Simulation summary

r2SCAN+rVV10 run on calcium and titanium co-doped AlN, hexagonal BN-like polymorph with planarity enforced, 16.7% and 16.7% of cation sites respectively, epitaxially strained to the (0001) plane of the wurtzite phase at -2% biaxial strain, single Al32Ca8Ti8N48 SQS (remark: not checked against measurements) finished: cell length a = 3.185 Å, c = 4.653 Å
PBEsol run on rock salt Al0.67Sc0.33N with P on 2.08% of the anion sites, zero stress, one Al32Sc16PN47 special quasirandom structure (SQS) (remark: not checked against measurements) finished: cell length a = 4.236 Å